Simulation summary

| crystal | space group | theory | ΔEf [eV per atom] | measured |
|---|---|---|---|---|
| NdAlO3 | R-3c | r2SCAN+D4 | -3.64 | formation enthalpy = -1794.1 kJ/mol, or -3.7189 eV/atom (perovskite, 298 K) |
| columbite-type NiNb2O6 | - | rev-vdW-DF2 | -2.38 | - |